Calculated properties

Within TASK on r2SCAN+rVV10 geometries, a wurtzite Al₀.₆₇Sc₀.₃₃N(0001) film sandwiched between two Mo(110) electrodes under short-circuit boundary conditions (8 cation planes thick, ordered alloy with zigzag chains of the rarer cation, bcc Mo strained to fit the film, abrupt single-domain model, with Nb in place of the metal of the electrode's first plane at its top interface, polarized away from the top interface) (remark: not checked against measurements) is found to have a shift of the top interface's electron barrier from the unmodified interface's of -0.44 eV.

Within HSE06, the K-Mg pair (Kᵢ–Mg_Si) in α-quartz SiO₂ (space group P3₂21) (charge 0, spin 1/2, about C1 symmetry, nucleus: Si with 4 O at 1.59 to 1.66 Å, 3.65 Å from the atom with the most spin) (remark: HSE06, which gave the structure, may spread the hole too far) is found to have a net spin on the atom (in its Voronoi cell) of 0.006 electrons, a net s spin on the atom (in its PAW sphere) of -0.001 electrons, a net p spin on the atom (in its PAW sphere) of 0.001 electrons and a net d spin on the atom (in its PAW sphere) of 0.004 electrons.

the homogeneous gas reaction in which Ir(CH₂CHCH₂)(CO)₃ and Zn(C₂H₅)₂ swap ligands to yield Ir(C₂H₅)(CO)₃ and Zn(CH₂CHCH₂)(C₂H₅) was studied in ωB97M-V//ωB97X-D3(BJ) (remark: not checked against measurements; DFT didn't confirm the whole path; the saddle lies below the separated products; part of the path wasn't followed, so the barrier may be higher), where its transition-state enthalpy at 298 K (relative to the separated reactants, singlet path) equals 13.2 kJ/mol.

The reaction Zr* + 4 F* + HCOOH(g) → Zr vacancy + ZrF3(HCOO)(g) + HF(g) at a top Zr atom (originally bonded to 6 F; already out on the surface, 6.4 Å from its lattice site) on fluorinated monoclinic ZrO2(-111), with 18.0 F per nm² (in a rebuilt form of the surface, 1.33 nm² cell) was studied in RPBE//r2SCAN+rVV10 (remark: r2SCAN+rVV10 missed its lab check on which materials etch; the surface has many rebuilt forms, and lower ones may exist; the surface is metastable, as it has a lower form), where its overall reaction energy per atom removed equals 1.34 eV.

Within rev-vdW-DF2, the reaction MoCp(CO)2(NO)* → MoCp(CO)(NO)* + CO* on Mo(110) precovered with 9.1 NH per nm² (slab area 1.75 × 10⁻¹⁴ cm² per cell) (remark: this method missed its lab check on clean surfaces' barriers; the layer has a lower arrangement that the search missed; the barrier may be too high, as the path starts above the reactants' lowest state) is found to have an activation barrier from the adsorbed reactant of 1.34 eV, an energy of the transition state relative to the gas-phase reactant of -3.84 eV and an energy of the transition state less that on the clean surface, both relative to the gas of 1.75 eV.

AlEt3 adsorbed on fluorinated anatase TiO2(101), with 5.2 terminal F and 5.2 bridging F per nm² (molecular adsorption, coverage 0.86 nm⁻²) was studied in r2SCAN+rVV10 (remark: not checked against measurements; the gap nearly closes, so it's sensitive to the cell and method; counts from the monomer, though the vapour can be largely dimers; at best metastable, as a reacted form is lower in r2SCAN+rVV10), where its adsorption energy (negative if bound) equals -1.54 eV.

Within binary-encounter-Bethe (BEB) theory on Hartree-Fock orbitals with an ωB97M-V threshold, gaseous Mn(EtCp)(OH) (name: (ethylcyclopentadienyl)(hydroxo)manganese) (remark: not checked against measurements; its ionization threshold is unsure) is found to have an electron-impact ionization rate coefficient (Maxwellian electrons, kT = 2 eV) of 7.5e-16 m³/s, an electron-impact ionization rate coefficient (Maxwellian electrons, kT = 3 eV) of 4.8e-15 m³/s, an electron-impact ionization rate coefficient (Maxwellian electrons, kT = 5 eV) of 2.8e-14 m³/s and an electron-impact ionization rate coefficient (Maxwellian electrons, kT = 10 eV) of 1.4e-13 m³/s.

An ordered monolayer of the phosphonic acid C6H7O3P (R-PO(OH)2 → RPO3H* + H*, R = phenyl, H* on a surface anion) on uncovered (10-10) surface of hexagonal wurtzite-type ZnO was studied in optB88-vdW on rev-vdW-DF2 geometries (remark: not checked against measurements; a small difference, which magnifies errors; at one density or more, protons moved, so the layer isn't quite the equation's product), where its reaction energy per added molecule (on going from 2.39 to 2.98 per nm², negative if favourable) equals -3.6 eV and its reaction energy per added molecule (on going from 2.98 to 3.98 per nm², negative if favourable) equals -2.7 eV.

Within DD-PBE0 on HSE06 geometries, the O-Si pair (Oᵢ–Si_La) in hexagonal La₂O₃ (charge 0, spin 1/2, about C1 symmetry, nucleus: La with 7 O at 2.35 to 2.74 Å, 2.64 Å from the atom with the most spin, mean of 2 alike) (remark: this charge is never the stable one) is found to have a net spin on the atom (in its Voronoi cell) of -0.003 electrons.

Within HSE06 on r2SCAN geometries, an In atom (bonded to 6 O; 3.44 Å from the defect) at an O vacancy (charge +2; the missing O was bonded to 2 In and 2 Zn; nearest metals In at 2.2 Å, Zn at 2.5 Å, Zn at 2.5 Å, Zn at 2.9 Å and Zn at 3.2 Å) in amorphous indium gallium zinc oxide with an atomic ratio of In:Ga:Zn = 5:1:6 (remark: such values missed their lab check, which had only other elements; a learned potential made the glass; includes a lasting rearrangement of the glass) is found to have a quadrupole coupling C_Q of ¹¹⁵In of 157 MHz.

Within r2SCAN+rVV10, polar o-Hf₀.₅Zr₀.₅O₂ co-doped with cation-site Sc (6.25%) and anion-site H (3.12%) (fully relaxed, one Hf₁₅Zr₁₅Sc₂O₆₂H₂ SQS, uniform switching through the tetragonal P4_2/nmc structure) is found to have a volume per cation site (at the transition state) of 33.40 Å³ and a calculated band gap (at the transition state) of 4.60 eV.

Within CCSD(T)//ωB97X-D3(BJ), the gas-phase dissociative ionization e⁻ + Pt(MeCp)Me → PtMe⁺ + MeCp + 2 e⁻ (remark: not checked against measurements; a ground state's spin is unsure; lacks the spin-orbit correction) is found to have a thermochemical threshold energy at 0 K of 11.64 eV.